Simulation summary

According to PBE, a sulfur atom occupying a nitrogen lattice site (site 3 of 8) in ordered Sn0.5Ge0.5Si2N4 in Pm, monoclinic (1 in 16) (remark: doubtful) has a substitution energy of 3.47 eV. At the WC level, Ag substituting for Au in beta-Ti3Au in Pm-3n (1 in 8) (remark: doubtful: it includes the strain energy of another functional's geometry) shows a substitution energy of 1.47 eV. According to PBEsol, a silicon atom occupying an aluminum lattice site in ordered Sc0.5Al0.5N in R-3m, rhombohedral (1 in 7) has a substitution energy of 1.53 eV. At the PET-MAD-S 1.6 (machine-learned potential) level, a boron atom occupying a silicon lattice site in ordered Ge0.5Si0.5O2 in Cmmm, orthorhombic (1 in 8) shows a substitution energy of 5.45 eV.